Calculated properties

r²SCAN ΔSCF on r²SCAN+rVV10 geometries run on Mo(110)-(2×1)-O (θ = 1/2, 3-fold hollow sites), surface Mo atom (bonded to O, H and 10 Mo; 1.2 Å below the adsorbate-free surface's top heavy atom; one of 2 alike) beside reacted SiH2(NEt2)2 (split into C8H21N2Si (on O) and H (on Mo)), surface coverage 0.55 nm⁻² (remark: its lab check passed, but had no case like this; other products may be lower) finished: core-level Mo 3d5/2 binding energy (from the Fermi level, calibrated to one measured line) = 228.02 eV, core-level Mo 3d5/2 binding-energy shift (relative to the substrate's own line) = 0.13 eV, initial-state part of the Mo 3d5/2 shift (relative to the substrate's own line) = 0.27 eV, final-state (screening) part of the Mo 3d5/2 shift (relative to the substrate's own line) = -0.14 eV
r²SCAN+rVV10 with HSE06 band edges run on zinc-blende CdTe in F-43m, Zr on Cd's site finished: zero phonon line (hole capture at charge +1) = 0.89 eV, relaxation energy (hole capture at charge +1) = 0.25 eV, mean phonon energy (hole capture at charge +1) = 17 meV, lower bound on the Huang Rhys factor (hole capture at charge +1) = 14.9, classical barrier to nonradiative capture (hole capture at charge +1) = 0.41 eV, emission width at 300 K (hole capture at charge +1) = 0.27 eV
rev-vdW-DF2 run on the transition state for diffusion of Cl into the Si/Ti-terminated Ti5Si3(0001) surface, 2.1 Cl atoms/nm², between its most stable site on the surface and that up to 2.15 Å deep finished: largest displacement of a host atom = 0.38 Å, strain energy of the host lattice = 1.01 eV
r²SCAN ΔSCF on r²SCAN+rVV10 geometries run on clean (0001) face of Al2O3 in the alpha phase, surface Al atom (bonded to 3 O, and to F of the adsorbate; 0.3 Å above the adsorbate-free surface's top heavy atom; one of 3 alike) beside intact adsorbed TaF5, surface coverage 0.73 nm⁻² (remark: its lab check passed, but had no case like this) finished: core-level Al 2p3/2 binding-energy shift (relative to the substrate's own line) = 0.60 eV, initial-state part of the Al 2p3/2 shift (relative to the substrate's own line) = 0.11 eV, final-state (screening) part of the Al 2p3/2 shift (relative to the substrate's own line) = 0.49 eV
r²SCAN ΔSCF on r²SCAN+rVV10 geometries run on bare Pt(111) surface, F atom (bonded to C; one of 6 alike) of intact adsorbed hexafluoroacetylacetone (enol), surface coverage 0.94 nm⁻² (remark: its lab check passed, but had no case like this) finished: core-level F 1s binding energy (from the Fermi level, calibrated to one measured line) = 686.81 eV
transition-state theory on HSE06-D3(BJ)//r²SCAN+rVV10 with a CCSD(T) cluster correction run on Si(100)-(2×1):F with one F on each dimer atom, etch step (*Si)SiF3 + Br(g) → *Si• + SiBrF3(g) (Br• breaking the last Si-Si back bond; once the site has reacted with 2 F2), surface area of 1.18 nm² per cell (remark: this method missed its lab check on barriers; a barrierless path may exist; its electronic state is in doubt; semilocal DFT tends to lower or remove radicals' barriers; without the halogen atom's spin-orbit coupling) finished: log10 of the rate of crossing the barrier in s⁻¹ (from the gas at 1 Torr, per free site, 25 °C) = -5.2, log10 of the rate of crossing the barrier in s⁻¹ (from the gas at 1 Torr, per free site, 250 °C) = -1.3, log10 of the rate of crossing the barrier in s⁻¹ (from the gas at 1 Torr, per free site, 600 °C) = 0.9
HSE06 ΔSCF on r²SCAN geometries run on amorphous In-Zn oxide (In:Zn = 2:1), O atom (of a hydroxyl; neighbours In at 2.22 Å (which has 6 O), In at 2.25 Å (6 O), In at 2.37 Å (6 O); H at 0.983 Å; 0.98 Å from the defect) at interstitial H (charge +1; as a hydroxyl; nearest metals In at 2.7 Å, In at 2.8 Å, Zn at 2.8 Å, In at 2.9 Å and In at 3.1 Å) (remark: a learned potential made the glass; without the cell's charged background, about 0.2 eV higher per unit of positive charge) finished: core-level O 1s binding-energy shift (relative to its element's mean in the defect-free film) = 1.45 eV
DFT (r2SCAN) run on wurtzite AlN in P63mc, Ta on Al's site, net spin 2 μB at charge 0 and 3 μB at charge -1 (remark: the carrier changes its orbital on the way; such barriers missed their lab check, and real ones can be far lower) finished: classical capture barrier from the configuration-coordinate curves (electron capture at charge 0) = 0.16 eV, Marcus capture barrier (electron capture at charge 0) = 0.12 eV
vdW-DF2 run on NH2 adsorbed on TiN(111), with a full layer of F in the places of the next N, coverage 1.08 per nm², intact (remark: an idealized termination; a bond of the surface opens) finished: shortest bond from adsorbate N to surface Ti = 2.19 Å
r²SCAN on r²SCAN+rVV10 geometries run on In2O3 glass, reaction In-O + H2 → In-H + H-O of one molecule with one In-O bond, one site selected for a low-lying product, d(In–O) = 2.05 Å, ∠In–O–In = 100° and 141° involving this bond, attacked In with 5 O neighbors, leaving O with 3 In (remark: the same calculation in r2SCAN+rVV10 missed its lab check on reaction energies; a learned potential made the glass; other bonds change too; the search is unsure in glasses with a metal; reducing the cations instead may be far more favourable; the attacked bond doesn't fully break) finished: reaction energy (from the free gas and the empty glass, negative if favourable) = -0.32 eV
rev-vdW-DF2 run on CNH2 adsorbed on Al/Cu-terminated θ-CuAl2(101) finished: shortest bond from adsorbate C to surface Al = 1.99 Å, shortest bond from adsorbate N to surface Al = 2.03 Å, C-N bond length within the adsorbate = 1.49 Å, longest N-H bond length within the adsorbate = 1.04 Å
rev-vdW-DF2 run on α-cristobalite SiO2(101) with 4.9 single silanols per nm², band of the Si-O stretch of OH bonded to Si (mixed with the bend of OH bonded to Si; motion of the slab's own bonds; the lower in wavenumber of 2 such; 2 modes per cell) at the reacting site after the step Hf-O-H* + HfCl4 → Hf-O-HfCl3* + HCl (earlier: HfCl4 binds at O-H and loses Cl as HCl, then H2O replaces the grafted group's Cl with OH, releasing HCl (three times)), 1.6 nm² cell (remark: not checked against measurements; the product may have lower forms) finished: infrared intensity (per cell, field normal to the surface) = 17 km/mol
hybrid DFT (HSE06) run on As dangling bond backed by one each of As, Ga and In, with a NH2 group added, near the interface of Al2O3 on As-terminated In0.5Ga0.5As(001), site in In0.5Ga0.5As, distance to interface 2 = 1.3 Å, lower (001) face with As termination, next to Al2O3 (remark: one site in one model; the passivant also bonds to other atoms; its depth differs with its charge) finished: net spin moment (charge state 0) = 0.00 μB
PBEsol ΔSCF on HSE06+D3(BJ) geometries run on HfO2 (amorphous) on MoS2 (monolayer), O atom (bonded to 1 H at 0.97 Å and 2 Hf at 2.10 to 2.19 Å; bonded to the added H; 1.0 Å into the amorphous HfO2 from the interface) at Cl on S's site with added H (charge +2; 0.6 Å into the monolayer MoS2 from the interface) in a stack (remark: atoms' shifts narrowly missed their lab check; one small model of the interface) finished: core-level O 1s binding-energy shift (relative to the same atom without the defect) = 2.47 eV, initial-state part of the O 1s shift (relative to the same atom without the defect) = 1.73 eV, final-state (screening) part of the O 1s shift (relative to the same atom without the defect) = 0.74 eV
HSE06 on r²SCAN+rVV10 geometries run on wurtzite AlN with Ca on 16.7% of the cation sites and Si on 16.7% of the cation sites, (0001) film at +1% biaxial strain, one quasi-random Al32Ca8Si8N48 cell, lowest unconstrained path found for polarization reversal in 48 formula units (remark: not checked against measurements) finished: switching barrier = 68.0 meV per formula unit
r²SCAN ΔSCF on r²SCAN+rVV10 geometries run on bare Co(0001) surface, Ti atom (bonded to 4 Cl, and to Co of the surface) of intact adsorbed TiCl4, surface coverage 1.19 nm⁻² (remark: not checked against measurements; about the mean of a spin-split line; less sure for a transition metal in a compound) finished: core-level Ti 2p3/2 binding-energy shift (relative to Ti bonded to 4 Cl in gaseous TiCl4, after adding the adsorbate-free surface's work function) = -5.89 eV, initial-state part of the Ti 2p3/2 shift (relative to Ti bonded to 4 Cl in gaseous TiCl4, after adding the adsorbate-free surface's work function) = -1.48 eV, final-state (screening) part of the Ti 2p3/2 shift (relative to Ti bonded to 4 Cl in gaseous TiCl4, after adding the adsorbate-free surface's work function) = -4.41 eV